{"compound": "Nd2Ti2O7", "space_group": "P21", "system": "U: 5, valence: 3", "method": "r2SCAN+U, with Nd³⁺ and U = 5 eV", "top of the occupied 4f states (r2SCAN+U) [eV]": -2.0, "energy position of the first unoccupied 4f state from r²SCAN+U [eV]": 4.7}